{"formula": "Ba₂AuAg₃Sn₄", "sg": "P4̄m2", "case": "neutral Ba monovacancy (V_Ba), 30-atom cell, from the pure elements", "xc": "SCAN+rVV10", "remark": "doubtful: it includes the strain energy of another functional's geometry", "formation enthalpy [eV]": 4.2}
{"formula": "In2Sn", "sg": "C2/m", "case": "(001) surface, 6.5 Å film", "xc": "DFT (PBEsol)", "work function φ [eV]": 4.3}